Q: What does r2SCAN+rVV10 give for Fm-3m ZrN(100) on top of Pm-3m LaSn3(100), lattice match 3?
A: The work of separation per unit area is 1.61 J/m², the shortest film–substrate distance is 3.09 Å and the Φ(ZrN) − Φ(LaSn3) is -2.35 eV.

Q: What does r2SCAN+rVV10 give for P63/mmc Co(10-10) on top of P42/nmc ZrO2(001), lattice match 2 (remark: this method failed a lab check: work of separation)?
A: The work of separation per unit area is 1.38 J/m².

Q: What does r2SCAN+rVV10 give for P63/mmc Nb2AlC(0001) on top of I41/a CaZnF4(101) (remark: this method failed a lab check: work of separation)?
A: The work of separation per unit area is 1.97 J/m².

Q: What does r2SCAN+rVV10 give for Pnma Ca3AsN(100) on Pm-3m Ca3PN(110)?
A: The work of separation per unit area is 2.01 J/m², the shortest film–substrate distance is 2.36 Å and the potential step due to the interface dipole is -0.0432 eV.

Task: estimate the r2SCAN+rVV10 result for R-3m CdCl2(0001) on top of P63/mmc TlInS2(0001).
Answer: work of separation per unit area 0.160 J/m², shortest film–substrate distance 3.75 Å and potential step due to the interface dipole -0.126 eV

Q: What does r2SCAN+rVV10 give for Fm-3m CdO(100) on top of P2/c MgWO4(11-1), lattice match 2?
A: The work of separation per unit area is 1.05 J/m², the shortest film–substrate distance is 1.97 Å and the potential step due to the interface dipole is -1.80 eV.

Q: What does r2SCAN+rVV10 give for Im-3m Fe(110) on P3121 GeO2(01-11), fit 2 (remark: this method failed a lab check: work of separation)?
A: The work of separation per unit area is 2.35 J/m².

Q: What does r2SCAN+rVV10 give for R-3m KLuS2(10-14) on top of R-3m RbLuS2(10-14)?
A: The work of separation per unit area is 1.09 J/m², the shortest film–substrate distance is 2.69 Å and the potential step due to the interface dipole is 0.192 eV.

Q: What does r2SCAN+rVV10 give for Fm-3m Cu(100) on top of P63mc BeO(10-10) (remark: this method failed a lab check: work of separation)?
A: The work of separation per unit area is 0.881 J/m².

Task: estimate the r2SCAN+rVV10 result for Pm-3m SrMg(100) on top of Fm-3m SrS(100), lattice match 2 (remark: this method failed a lab check: work of separation).
Answer: work of separation per unit area 0.732 J/m²

Task: estimate the r2SCAN+rVV10 result for Pnma YScO3(001) on top of Fm-3m Mg2Sn(110).
Answer: work of separation per unit area 1.39 J/m², shortest film–substrate distance 1.99 Å and potential step due to the interface dipole -1.62 eV

Task: estimate the r2SCAN+rVV10 result for Fm-3m CaS(100) on Fd-3m Si(100), fit 3.
Answer: work of separation per unit area 0.749 J/m², shortest film–substrate distance 2.33 Å and potential step due to the interface dipole -1.93 eV